Calculated properties

non-crystalline (Al2O3)0.481(PbO)0.37(SiO2)0.148 by r2SCAN+rVV10 (remark: a learned potential made the glass) => isochoric specific heat capacity from harmonic phonons at 500 K 0.541 J/(g K), isochoric specific heat capacity from harmonic phonons at 600 K 0.566 J/(g K)
non-crystalline As50Te42Se8 by r2SCAN+rVV10 (remark: a learned potential made the glass) => isochoric specific heat capacity from harmonic phonons at 500 K 0.252 J/(g K), isochoric specific heat capacity from harmonic phonons at 600 K 0.253 J/(g K)
a-Co72Nb6P17C5 by DFT-r2SCAN (remark: a learned potential made the glass) => isochoric specific heat capacity from harmonic phonons at 500 K 0.442 J/(g K), isochoric specific heat capacity from harmonic phonons at 600 K 0.448 J/(g K)
non-crystalline Ga17Ge23Se60 by r2SCAN+rVV10 (remark: a learned potential made the glass) => isochoric specific heat capacity from harmonic phonons at 500 K 0.322 J/(g K), isochoric specific heat capacity from harmonic phonons at 600 K 0.324 J/(g K)
amorphous Hf76Al24 oxynitride with 50% N by r2SCAN+rVV10 (remark: a learned potential made the glass) => isochoric specific heat capacity from harmonic phonons at 500 K 0.334 J/(g K), isochoric specific heat capacity from harmonic phonons at 600 K 0.346 J/(g K)
amorphous Si54H46 at 1.704 g/cm³ by r2SCAN+rVV10 (remark: a learned potential made the glass) => isochoric specific heat capacity from harmonic phonons at 100 K 0.360 J/(g K), isochoric specific heat capacity from harmonic phonons at 150 K 0.550 J/(g K), isochoric specific heat capacity from harmonic phonons at 200 K 0.717 J/(g K), isochoric specific heat capacity from harmonic phonons at 250 K 0.851 J/(g K), isochoric specific heat capacity from harmonic phonons at 300 K 0.954 J/(g K), isochoric specific heat capacity from harmonic phonons at 400 K 1.10 J/(g K)
non-crystalline Ge20Sb22Se43S15 by r2SCAN+rVV10 (remark: a learned potential made the glass) => isochoric specific heat capacity from harmonic phonons at 500 K 0.305 J/(g K), isochoric specific heat capacity from harmonic phonons at 600 K 0.307 J/(g K)
non-crystalline Si0.53B0.47O0.775N0.66 by r2SCAN+rVV10 (remark: a learned potential made the glass) => isochoric specific heat capacity from harmonic phonons at 100 K 0.232 J/(g K), isochoric specific heat capacity from harmonic phonons at 150 K 0.388 J/(g K), isochoric specific heat capacity from harmonic phonons at 200 K 0.531 J/(g K), isochoric specific heat capacity from harmonic phonons at 250 K 0.658 J/(g K), isochoric specific heat capacity from harmonic phonons at 300 K 0.769 J/(g K), isochoric specific heat capacity from harmonic phonons at 400 K 0.946 J/(g K)